{"compound": "B1 MgO", "system": "Au substituting for Mg (Au(Mg)), charge +1, spin 1, about Oh symmetry, nucleus: Mg with 6 O at 2.06 to 2.10 Å, 4.26 Å from the atom with the most spin, mean of 6 alike", "method": "PBEsol on HSE06 geometries", "remark": "the isotropic part lacks core polarization", "A_iso(²⁵Mg) [MHz]": -1.83, "axial component b of the ²⁵Mg hyperfine tensor (A_∥ = A_iso + 2b) [MHz]": -0.29}